{"formula": "dissociative (e,2e) reaction of gas-phase NbF3Cl2 leading to neutral NbF2Cl2 and the F⁺ ion", "xc": "B2GP-PLYP-D3(BJ)//ωB97X-D3(BJ)", "remark": "not checked against measurements", "thermochemical threshold energy at 0 K [eV]": 22.27}
{"formula": "gas-phase ion-pair formation e⁻ + Hf(MeCp)2(OMe) → Hf(MeCp)2⁺ + OCH3⁻ + e⁻", "xc": "ωB97M-V//ωB97X-D3(BJ)", "remark": "not checked against measurements", "thermochemical threshold energy at 0 K [eV]": 8.72}
{"formula": "gas-phase dissociative ionization e⁻ + SnMe3(acac) → SnMe2(acac)⁺ + CH3 + 2 e⁻", "case": "acac: acetylacetonato", "xc": "r²SCAN-D4//ωB97X-D3(BJ)", "remark": "not checked against measurements", "thermochemical threshold energy at 0 K [eV]": 7.52}
{"formula": "gas-phase dissociative ionization e⁻ + GaMe2Ph → GaMe2 + Ph⁺ + 2 e⁻", "xc": "PBE0-D3(BJ)//ωB97X-D3(BJ)", "remark": "not checked against measurements", "thermochemical threshold energy at 0 K [eV]": 11.85}
{"formula": "gas-phase dissociative electron attachment e⁻ + Ru(allyl)(CO)3 → Ru(CO)3⁻ + allyl", "xc": "PBE0-D3(BJ)//ωB97X-D3(BJ)", "remark": "not checked against measurements", "thermochemical threshold energy at 0 K [eV]": 0.76}
{"formula": "gas-phase dissociative ionization e⁻ + HfF4(NCMe) → HfF3(NCMe)⁺ + F + 2 e⁻", "case": "NCMe: acetonitrile", "xc": "PBE0-D3(BJ)//ωB97X-D3(BJ)", "remark": "not checked against measurements", "thermochemical threshold energy at 0 K [eV]": 12.19}
{"formula": "the gas-phase dissociative electron attachment e⁻ + AlMeBr2 → AlBr2 + CH3⁻", "xc": "ωB97M-V//ωB97X-D3(BJ)", "remark": "not checked against measurements", "thermochemical threshold energy at 0 K [eV]": 3.53}
{"formula": "Mo(CO)4 + H⁻ channel of DEA to gaseous MoH(CO)4", "xc": "ωB97M-V//ωB97X-D3(BJ)", "remark": "not checked against measurements", "thermochemical threshold energy at 0 K [eV]": 1.03}
{"formula": "gas-phase ion-pair formation e⁻ + Ni(OH)(Me-amd) → Ni(Me-amd)⁺ + OH⁻ + e⁻", "case": "Me-amd: N,N'-dimethylacetamidinato", "xc": "ωB97M-V//ωB97X-D3(BJ)", "remark": "not checked against measurements", "thermochemical threshold energy at 0 K [eV]": 8.57}
{"formula": "electron-attachment-induced fragmentation of gaseous Fe(OH) into OH⁻ and a neutral iron atom", "xc": "ωB97M-V//ωB97X-D3(BJ)", "remark": "not checked against measurements; a ground state's spin is unsure", "thermochemical threshold energy at 0 K [eV]": 1.52}
{"formula": "O⁻ formation from gaseous RhOI by electron-induced ion-pair dissociation, leaving RhI⁺", "xc": "CCSD(T)//ωB97X-D3(BJ)", "remark": "not checked against measurements; some of this molecule's thresholds have a large triples correction; includes a large, rough spin-orbit shift; a ground state's spin is unsure", "thermochemical threshold energy at 0 K [eV]": 10.72}
{"formula": "dissociative electron capture by gaseous CoF2(NH2) to form the CoF2⁻ anion and neutral NH2", "xc": "B2GP-PLYP-D3(BJ)//ωB97X-D3(BJ)", "remark": "not checked against measurements; spin-contaminated", "thermochemical threshold energy at 0 K [eV]": -0.28}